crystal; system; functional; mean coordination bond length ⟨Sb–O(carboxyl)⟩ [Å]; average Sb–OH bond length [Å]; hydrogen-bond number N_HB (donor: solute, acceptor: outer waters); number of hydrogen bonds accepted from outer-sphere water molecules
[Sb(C3H2O4)(OH)4]⁻ dissolved in water; "octahedral, singlet, ligand bound by 2 carboxyl O; ligand, in any protonation state: malonate"; B3LYP-D4/C-PCM with 12 explicit outer waters; 2.080; 1.989; 3; 9